Simulation summary

formula	theory	remark	single-path hop rate of a step-attached adatom along the step foot at 25 °C [s⁻¹]	single-path hop rate of a step-attached adatom along the step foot at 100 °C [s⁻¹]	single-path hop rate of a step-attached adatom along the step foot at 250 °C [s⁻¹]	single-path hop rate of a step-attached adatom along the step foot at 400 °C [s⁻¹]
single adatom of Pt at a step of type A (square microfacet) on Co(0001)	transition-state theory on r2SCAN+rVV10 with RPBE's prefactor	this method missed its lab check on barriers	1400	98000	1.3e+07	1.9e+08
single Nb atom adsorbed at the B step edge (triangular microfacet) of Pd(111)	transition-state theory on r2SCAN+rVV10 with PBEsol's prefactor	this method missed its lab check on barriers; the adatom is metastable, as it's lower once it enters or rearranges the surface; the slab's magnetism may be an artefact; the prefactor is assumed, and may be tenfold off	290000	7.8e+06	3.4e+08	2.7e+09